Simulation summary

NpWO6 [P4]
functional: r2SCAN+U
magnetization M: 0.00 μB per atom

PdTe5 [P-3m1]
functional: r2SCAN+rVV10
magnetization M: 0.00 μB per atom

TlAsSe2 [Cc]
functional: r2SCAN+rVV10
magnetization M: 0.00 μB per atom

Rb4K4Pt [I4/m]
functional: r2SCAN meta-GGA
remark: the magnetic order is undecided
magnetization M: 0.00 μB per atom

Y2NBr2 [P-3m1]
functional: r2SCAN meta-GGA
magnetization M: 0.00 μB per atom

CsHgScTeSe2 [Cmcm]
functional: HSEsol
magnetization M: 0.00 μB per atom

NiSb2O6 [P42/mnm]
functional: r2SCAN+U
magnetization M: 0.00 μB per atom

cubic perovskite cesium magnesium fluoride
functional: r2SCAN meta-GGA
magnetization M: 0.00 μB per atom